Simulation summary

Formula	Symmetry	Case	Theory	Remark	Result
NiPd	#166	(112̄0) facet, 4.0 Å thick	GGA-PBE	-	γ_surf 1.72 J m⁻²
zinc selenate (ZnSeO₄)	#13	(001) facet, 7.2 Å thick	WC	doubtful: the cells may differ in a second way, such as a distortion that only some of them made, so their differences needn't come from the stated change	ionisation energy 8.02 eV
CdZnSnO4	Imma	-	SevenNet-l3i5 (machine-learned potential)	-	modulus of rigidity (Hill average) 35.23 GPa; E_VRH 97.09 GPa; max. Γ phonon freq. (computed cell) 619.5 cm-1
MoSeTe	#160	-	rVV10	-	directionally averaged hole effective mass (harmonic mean) 1.064 mₑ